formula  space group  theory  shear modulus μ [GPa]  Young modulus [GPa]
NaSbTe$_{2}$  No. 227  r²SCAN+rVV10  21  52
Sc$_{34}$SrO$_{6}$N$_{29}$  No. 87  r2SCAN meta-GGA  154  369
SnY$_{2}$BaOS  No. 129  r²SCAN+rVV10  38  96
Ru$_{2}$Nb$_{2}$Ti$_{3}$  No. 166  r2SCAN meta-GGA  83  217
Pt$_{3}$Mg$_{2}$O$_{8}$  No. 166  r2SCAN meta-GGA  43  119
Al$_{4}$Ni$_{5}$Si$_{4}$  No. 215  r2SCAN meta-GGA  84  216
LaSiO$_{3}$F  No. 190  r2SCAN meta-GGA  47  124
GaB$_{26}$As$_{27}$  No. 216  r2SCAN meta-GGA  129  295
LaLi$_{6}$Sb$_{2}$As  No. 160  r²SCAN+rVV10  34  81
InCuSi$_{2}$As$_{4}$  No. 82  r²SCAN+rVV10  44  111
Ba7Nb6O21  R-3m  r²SCAN+rVV10  76  193
Cd$_{2}$GeTe$_{4}$  No. 82  r²SCAN+rVV10  16  41
NbRbS$_{2}$  No. 194  r2SCAN meta-GGA  48  118
Nb$_{3}$SeS$_{3}$  No. 11  r²SCAN+rVV10  53  135
SnIrHo  No. 189  r2SCAN meta-GGA  47  126
GaIn$_{4}$Pd$_{3}$Cs$_{3}$  No. 187  r²SCAN+rVV10  6  16